First-principles data

Task: estimate the HSE result for Fe on Ge's site in rutile GeO2 [P42/mnm] (net spin 3 μB at charge +1 and 2 μB at charge 0).
Answer: ΔQ in the one-dimensional configuration coordinate diagram (+1/0) 1.00 amu^½ Å and ΔR_max between charge states +1 and 0 0.05 angstrom

Task: estimate the r2SCAN+rVV10 result for the etch step (*N)2(*NH)Si(OCH3) + HCl(g) → (*N)2SiCl(OCH3)···*NH2 (HCl adding across the Si-N back bond (to *NH)) on β-Si₃N₄(0001) slab capped with 6.0 NH₂/nm² and 6.0 NH/nm² (1.50 nm² cell) (remark: a proton is already shared or passed in the adsorbed state).
Answer: ZPE correction to E_ads (before reaction) 0.14 eV

Q: What does DD-r2SCAN give for substitutional titanium on the aluminum site adjacent to substitutional zinc on the aluminum site (TiAl–ZnAl) in 2H-AlN (in its lowest form at each charge) (remark: not checked against measurements)?
A: The defect relaxation volume in charge state +1 at EF = E_VBM is 6.9 Å^3, the relaxation volume of the defect with charge +1, electron chemical potential at the CBM is 13.9 Å^3, the biaxial strain coefficient of the formation energy ((001) plane, tensile strain positive) in charge state +1, Fermi energy at the valence-band maximum is -120 meV/%, the minimum ∂E_form/∂ε over orientations, uniaxial tension along [100] with lateral relaxation, charge state +1, Fermi level at Ev is -45 meV/% and the max ∂E_form/∂ε for [100] uniaxial stress, tension positive, maximum taken over orientations, charge state q = +1, εF = VBM is -42 meV/%.

Task: estimate the RPBE result for F diffusing along a symmetric Σ5 (310)[001] tilt boundary in BCC tungsten (remark: the same calculation in r2SCAN missed its lab check).
Answer: diffusion activation energy along [001], including any defect formation 0.56 eV, diffusion activation energy along [13̄0], including any defect formation 1.32 eV, minimum activation energy over directions, referenced to bulk diffusion -0.58 eV and Qgb,min − Q_bulk + E_seg -3.14 eV

Q: What does DD-r2SCAN give for La on Zr's site next to Sr on Hf's site in HfZrO4 [Pc] (an ordered alloy, in its lowest form at each charge) (remark: the pair may not be bound; not checked against measurements)?
A: The defect relaxation volume in charge state -3 at EF = E_VBM is 30.2 Å^3, the relaxation volume of the defect with charge -3, electron chemical potential at the CBM is 23.7 Å^3, the biaxial strain coefficient of the formation energy ((001) plane, tensile strain positive) in charge state -3, Fermi energy at the valence-band maximum is -522 meV/% and the ∂E_form/∂ε for [100] uniaxial loading with free lateral relaxation, tensile strain positive, charge -3, Fermi energy at the VBM is -85 meV/%.

Q: What does r²SCAN give for the Mn_Ti substitutional defect at the (131) twin boundary in C54-type TiSi₂ (one solute atom per 0.73 nm², with a the shortest axis and c the longest) (remark: not checked against measurements)?
A: The segregation energy at the most stable site, relative to a substitutional site in bulk TiSi₂ (negative = favorable segregation) is -0.30 eV.

Task: estimate the r2SCAN+rVV10 result for the added Al atom (originally bonded to 5 F) carrying 2 N2H4 on defective α-AlF₃(011̄2) surface with one AlF₃ added as an ad-unit (1.92 nm² cell) (remark: a state may be metastable).
Answer: Bader net atomic charge (NAC) of Al 2.60 e, Q_Bader(ligands, total) 0.11 e, outward shift of the Al atom 0.52 angstrom, bond length from the Al atom to its nearest bonded surface atom 1.74 angstrom and CN of Al to the surface (remaining bonds, excluding ligands) 2

Task: estimate the GGA-PBEsol result for Zn/Mo(110), single adatom at a close-packed step.
Answer: E_step − E_terrace (adatom at the lower step edge) -0.656 eV

Task: estimate the HSE result for substitutional yttrium on the aluminum site adjacent to substitutional zinc on the aluminum site (YAl–ZnAl) in corundum (Al₂O₃) (charge 0, spin 1/2, about C1 symmetry, nucleus: O with 4 Al at 1.86 to 2.00 Å, 2.48 Å from the atom with the most spin).
Answer: ¹⁷O HFC principal value Aii (lowest in magnitude) 1.63 MHz, principal component of A(¹⁷O) with the second-largest magnitude 1.71 MHz, principal component of A(¹⁷O) with the largest absolute value -41.2 MHz and core contribution to the ¹⁷O Fermi contact term 11.7 MHz

Q: What does ωB97M-V/SMD//B3LYP-D4 give for the breaking of the Si-O bond of Si(OH)₃-OH with H₃PO₄ as the aqueous etchant (no further explicit waters, etchant at 1 mol/L, associative path) (remark: this method missed its lab check)?
A: The largest free energy barrier at 25 °C measured from the reactants or any preceding minimum is 60.1 kJ mol⁻¹, the log10 of the reaction rate per bond in 1/s from the Eyring equation at 25 °C with 1 M etchant is 2.3 and the Eyring log(k2/M⁻¹ s⁻¹) per bond at 25 °C and infinite dilution is 2.3.

Q: What does HISS give for the Ga_As defect near the Al₂O₃-on-In₀.₅Ga₀.₅As(110) interface (9.1 Å into the In0.5Ga0.5As from interface 2, the lower (110) face of In0.5Ga0.5As against Al2O3, at a site bonded to 2 Ga + 2 In) (remark: one site in one model; shallow levels aren't counted)?
A: The equilibrium charge state with EF = E_VBM of In₀.₅Ga₀.₅As is 1 e and the charge state with the lowest formation energy for EF at the CBM of In₀.₅Ga₀.₅As is -2 e.

Task: estimate the r²SCAN result for tin hopping between interstitial positions in N1 Ti1 [Fm3̄m].
Answer: Bader charge of Sn in the lowest-energy configuration -0.77 e, Sn magnetic moment in the lowest-energy configuration 0 Bohr magnetons, defect relaxation volume in the ground state 31.6 Å^3, d_min(Sn-Ti) in the lowest-energy configuration 2.40 angstrom and d_min(Sn-N) in the lowest-energy configuration 2.82 angstrom

Task: estimate the r2SCAN-D4//ωB97X-D3(BJ) result for the gas-phase dissociative electron attachment e⁻ + Ru(vtms)(CO)3 → Ru(CO)3⁻ + SiMe3(vinyl) (vtms: vinyltrimethylsilane) (remark: not checked against measurements).
Answer: minimum energy thermochemically required for the reaction at 0 K -0.23 eV

Q: What does PBEsol + Landauer transport give for the Σ5 (310)[001] symmetric tilt grain boundary in fluorite CoSi₂ with W at the Co site (1.12 solute atoms per nm²) (remark: the same calculation in r2SCAN missed its lab check on pure metals' clean boundaries; a lower structure may exist; a lower, rearranged form isn't counted; may not be converged)?
A: The solute-induced increase in specific grain boundary resistance is 0.29 fΩ m², the ASR (area-specific resistance) is 2.52 fΩ m², the average reflection probability R is 67.0 % and the conductance per area from the Landauer formula is 0.2665 ×10¹⁵ S/m².

Q: What does rev-vdW-DF2 give for an interstitial fluorine impurity just beneath the (0001) face of titanium (1.9 F atoms/nm², most stable site 2.15 to 4.3 Å deep) (remark: magnetic, but relaxed without spin)?
A: The lowest of the three vibrational frequencies of F (host atoms fixed) is 309 cm^-1, the median of the three fluorine vibration frequencies in the rigid-lattice approximation is 314 cm^-1 and the highest of the three vibrational frequencies of F (host atoms fixed) is 346 cm^-1.

Task: estimate the HSE result for substitutional silver on the indium site (AgIn) in zinc-blende InP (in its lowest form at each charge).
Answer: (-1/-2) charge transition level above the VBM 0.63 eV, dε(-1/-2)/dP, referenced to the VBM 9 meV/GPa and pressure dependence of the (-1/-2) level depth below EC, d(EC − ET)/dP 80 meV/GPa

Task: estimate the HSE result for an O vacancy near the interface of Hf0.5Zr0.5O2/SiO2 on Si(001) (4.6 Å into the amorphous Hf0.5Zr0.5O2 from interface 2, the first interface of SiO2 with Hf0.5Zr0.5O2, at a site bonded to 2 Hf + 1 Zr) (remark: one site in one model; one charge is only metastable; the glass itself may hold the carrier; a nearby site is lower; a lower state of another sort isn't counted; not converged with the cell's size; a lower structure may be missing; this method missed its lab check; includes rebonding).
Answer: ΔQ = (Σ mi ΔR_i²)^½ between charge states +2 and 0 17.9 amu^½ Å

Task: estimate the HSE06 ΔSCF result for a Hf atom (bonded to 6 O at 1.96 to 2.62 Å; 4.6 Å from the defect's centre; 1.7 Å into the amorphous Hf0.5Zr0.5O2 from the interface) at interstitial H (charge +1; 1.7 Å into the amorphous SiO2 from the interface) in a stack of Hf₀.₅Zr₀.₅O₂ on SiO₂ (both amorphous) (remark: atoms' shifts narrowly missed their lab check; one small model of the interface; the frozen core made Hf's shifts 21% too large in test molecules).
Answer: Hf 4f core-level shift (CLS) referenced to the same atom in the defect-free cell 0.32 eV

Q: What does r2SCAN+rVV10 give for a Si atom (bonded to 3 O and C) of intact adsorbed SiMe(OMe)3 on clean Cu(111) (coverage 1.14 per nm²)?
A: The shortest Si-O bond distance is 1.63 angstrom, the longest Si–O bond length is 1.65 angstrom, the Si–C bond length is 1.84 angstrom and the z coordinate relative to the highest non-hydrogen atom of the slab without adsorbate is 3.3 angstrom.

Q: What does rev-vdW-DF2 give for Bi(O₂CCF₃)₃ in the solid state (molecules joined by long bonds, space group P21/c, 4 formula units per primitive cell) (remark: this method missed its lab check on differences between like compounds)?
A: The ΔE_ZPE (gas minus crystal) is -2.1 kJ mol⁻¹.

Q: What does PBE0-D3(BJ)/SMD//B3LYP-D4 give for neutral hydrolysis of the Ti–N bond of TiF₃-NH₂ (a model cluster for the oxidized titanium nitride surface) in water (3 further explicit waters, in pure water, hydrolysis) (remark: this method missed its lab check; the change with temperature is unreliable; the metal has fewer neighbors than in many solids, so may react far more easily than its film; the metal may hold too few waters; ωB97M-V's barriers on metals are below measured ones)?
A: The log10(k_Eyring/s⁻¹) per bond at 80 °C in pure water is 6.0 and the log10(k_Eyring/s⁻¹) per bond at 160 °C in pure water is 7.1.

Q: What does transition-state theory with Eckart tunneling on PBE0-D3(BJ)//ωB97X-D3(BJ) give for the gas-phase insertion reaction of SiF₂ with CuI giving Cu(SiF₂I) (remark: the same calculation in ωB97M-V missed its lab check on rates; in ωB97M-V at 300 °C it's limited by collisions, so only an upper bound; part of the path wasn't followed, so the barrier may be higher; overstated, as the saddle lies below the reactants; may be far slower at low pressure)?
A: The log10 k_HPL at 100 °C (k in cm³/molecule/s) is -9.5, the log10 k_HPL at 200 °C (k in cm³/molecule/s) is -9.4, the log10 k_HPL at 300 °C (k in cm³/molecule/s) is -9.4 and the log10 k_HPL at 400 °C (k in cm³/molecule/s) is -9.4.

Task: estimate the HSE06 (partly with r2SCAN force constants) + T-matrix and Boltzmann transport result for substitutional cobalt on the zinc site (CoZn) in B4 ZnO (neutral, 3 unpaired electrons, 1e20 defects/cm³) (remark: the same calculation in r2SCAN missed its lab check; leaves out scattering by the defect's spin or reorientation; the change in the bonds probably reaches beyond the atoms calculated).
Answer: average phonon-defect scattering rate at 1.5 THz due to force-constant changes only 0.022 ns⁻¹, average phonon-defect scattering rate at 2 THz due to force-constant changes only 0.057 ns⁻¹, average phonon-defect scattering rate at 3 THz due to force-constant changes only 0.39 ns⁻¹ and average phonon-defect scattering rate at 4 THz due to force-constant changes only 0.40 ns⁻¹

Task: estimate the B3LYP-D4/C-PCM result for the first transition state in the aqueous cleavage of the Si-O bond of Si-OH at a bridgehead of the cage Si(OSiH2O)3SiH (a cluster model of SiO2) by water (helped by H3PO4) (3 further explicit waters, etchant at 1 mol/L, associative path; at this point: Si-O forms).
Answer: Si-O bond distance (bond to the leaving group) 1.643 angstrom, magnitude of the imaginary vibrational frequency 114 cm^-1, forming Si–O bond distance 2.332 angstrom and entering group–reaction centre–leaving group angle 79 deg

Task: estimate the LAK ΔSCF on r2SCAN geometries result for a Ti atom (bonded to 6 N at 1.77 to 2.42 Å; bonded to the added N; 0.3 Å outside the electrode's outer plane) at N on O's site (2.0 Å into the amorphous Ta2O5 from the electrode's outer plane) in a stack of TiN(001)/a-Ta₂O₅/TiN(001) stack with 5.2 extra O atoms per nm² (remark: atoms' shifts narrowly missed their lab check; one small model of the interface).
Answer: Ti 2p3/2 BE (vs. EF, calibrated to one measured line) 455.47 eV and Ti 2p BE shift vs. the mean BE inside the defect-free electrode 0.55 eV

Task: estimate the GGA-PBEsol result for polar orthorhombic (Pca21) ZrO₂ with Zn on 3.12% of the cation sites and compensating vacancies on 1.56% of the O sites ((001) film at -2% biaxial strain, one quasi-random Zr31ZnO63 cell, uniform polarization reversal with the polar and spacer layers swapping roles) (remark: not checked against measurements).
Answer: ferroelectric switching energy barrier 45.8 meV per formula unit, energy offset of the reversed-polarization state from the starting state, without dopant migration 25.0 meV per formula unit and half of the polarisation reversal 2P_s along the c-axis 56.5 μC cm⁻²

Task: estimate the GGA-PBEsol result for migration of the Re_{Ta}–V_{Ta} pair in θ-TaN (path: the lowest for long-range travel within one plane) (remark: a rival form or path lies close; not checked against measurements).
Answer: ΔVm (> 0 if the migration barrier rises under compression) 5.7 Å^3, strain derivative of the migration barrier for biaxial strain in the (001) plane (tensile positive) -241 meV/%, min. dE_m/dε over orientations (uniaxial stress ∥ [100], tensile ε > 0) -147 meV/% and upper limit over orientations of the slope of hopping barrier versus tensile strain, uniaxial loading along [100] 1 meV/%

Task: estimate the rev-vdW-DF2 result for solid Ir2(cod)2Cl2 (molecular crystal, space group Pbca, 8 formula units per primitive cell).
Answer: ρ 2.729 g/cm³, shortest cell axis length 13.295 angstrom, length of the second-longest crystallographic axis 15.177 angstrom and max(a, b, c) 16.206 angstrom

Q: What does RPBE on rescaled rev-vdW-DF2 geometries give for S diffusion into the Ni/Si-terminated NiSi(111) surface (axes b < a < c, 1.3 S atoms/nm², from its most stable site up to 2.15 Å deep to that 2.15 to 4.3 Å deep) (remark: not checked against measurements; a whole plane shifted sideways, so it may depend on the slab's size; metastable, as a structure with a displaced host atom lies over 1 eV lower; the saddle leads to a state with a displaced host atom; not the effective barrier, as the route passes a lower minimum that would trap the atom)?
A: The energy of the saddle point relative to the starting site, without zero-point energy is 0.08 eV.

Task: estimate the TASK result for La on Hf's site near the interface of amorphous HfO2 on amorphous InGaZn4O7 (0.8 Å into the amorphous HfO2 from interface 1, at a site bonded to 5 O) (remark: one site in one model; a metastable level in HSE06; the same calculation in HSE06 missed its lab check).
Answer: (0/-1) charge transition level above the a-InGaZn₄O₇ VBM 0.30 eV

Q: What does optB88-vdW//rev-vdW-DF2 give for the reaction Rh(CH2CHCHCH2)(Cp)* → Rh(CH2CHCHCH2)* + (Cp)* on Rh(111) (remark: the same calculation in rev-vdW-DF2 missed its lab check; an adsorbate's ring lies on the surface, and has nearly left its metal; the saddle has no imaginary mode on a rigid slab; the top lies below the separated reactants or products)?
A: The intrinsic activation energy of the surface step, from the adsorbed reactant is -0.02 eV.

Q: What does HSE06 on r2SCAN geometries give for an In atom (bonded to 6 O; 3.83 Å from the defect) at interstitial H (charge -1; as H on metal; nearest metals In at 1.9 Å, In at 2.0 Å, Zn at 2.7 Å, In at 3.2 Å and In at 3.4 Å) in a-InZnO (In:Zn = 5:1) (remark: such values missed their lab check, which had only other elements; a learned potential made the glass; usually not the lowest form at this charge; the sign means little, as η is near 1)?
A: The C_Q (e²qQ/h) of ¹¹⁵In is -80 MHz.